formula & system & functional & remark & quadrupole coupling C_Q of ⁷¹Ga [MHz] \\
\hline
amorphous Ga-Zn oxide (Ga:Zn = 5:1) & Ga atom (bonded to 4 O; 3.95 Å from the defect) at interstitial H (charge +1; as a hydroxyl; nearest metals Ga at 2.4 Å, Ga at 2.4 Å, Ga at 2.5 Å, Ga at 2.9 Å and Zn at 3.1 Å) & LAK on r2SCAN geometries & such values missed their lab check; a learned potential made the glass & -20.6 \\